Computed values

* In2SbGaAlAs5 (space group Cm), +4.5% uniaxial strain along [001], other dimensions held: r²SCAN E_strain 14.60 meV atom⁻¹, axial stress under uniaxial loading (tensile positive) 3.813 GPa
* triclinic CuAgAl2C2O2Cl8 (space group P1): HSE06+D3(BJ) G_Hill 4.69 GPa, isotropic Young's modulus in the Voigt–Reuss–Hill (VRH) scheme 12.15 GPa, Γ-point frequency of the computational cell's topmost phonon branch 2272 cm-1, mixing energy relative to CuAlCOCl4 and AgAlCOCl4 in the P-1 structure 3.373 meV atom⁻¹, Poisson's ratio νH in the Hill approximation 0.294